- Ag2TaNbO6 in #148, superlattice with 1/1 periodicity: MACE-MPA-0 (machine-learned potential) shear modulus (Hill average) 69.84 GPa, Young's modulus (Hill average) 183.5 GPa, highest zone-centre vibration of the computed cell 867.5 cm⁻¹, Poisson's ratio (Hill average) 0.314, longitudinal speed of sound in a polycrystal 5.765 km/s, transverse speed of sound in a polycrystal 3.003 km/s
- SnTe2, 2D slab, untwisted bilayer, Te over a subsurface Te site of the other layer: RPBE+D3 binding energy of the two layers 0.283 J/m²